Si vacancy with added H near the interface of HfO2/SiO2 on Si(001), 3.0 Å into the silicon from its upper (001) interface with SiO₂ (interface 1) / HSE06 (remark: one site in one model; this method missed its lab check) / isotropic 29Si hyperfine splitting constant of the atom bearing the most spin density, in the -2 charge state -520.5 MHz
adsorbate-free rutile-type TiO₂(110), ordered monolayer of the phosphonic acid C4H11O3P (R-PO(OH)2 → RPO3H* + H*, R = butyl, H* on a surface anion), Γ = 2.61 molecules nm⁻², 1/cell / BEEF-vdW on rev-vdW-DF2 geometries (remark: not checked against measurements; sensitive to the slab's thickness) / average reaction energy per adsorbate (uncoated surface and gas as reference, negative = favourable) -2.07 eV